DFT results

Q: What does CCSD(T) with measured sublimation enthalpies give for the reaction Rh(acac)(cod)(g) + 23/4 HCHO(g) → Rh(s) + 27/4 CH2CO(g) + CO(g) + 17/4 CH4(g) (acac: acetylacetonate, cod: 1,5-cyclooctadiene)?
A: The reaction enthalpy at 298 K is 1.73 eV.